Simulation summary

compound, system, functional, remark, mean internuclear distance r of the bonds taking part in the stretch [angstrom]
amorphous SiO2 with 4.1 OH per nm², "band of the O-H stretch of OH bonded to Si (one mode per cell) at the reacting site after the step O-H* + (O)2HfCl2* → (O)3HfCl* + HCl (earlier: HfCl4 binds at O-H and loses Cl as HCl, then the grafted group loses Cl as HCl to another O-H), 1.5 nm² cell", rev-vdW-DF2, "one small patch, and a learned potential made the glass; the product may have lower forms", 0.970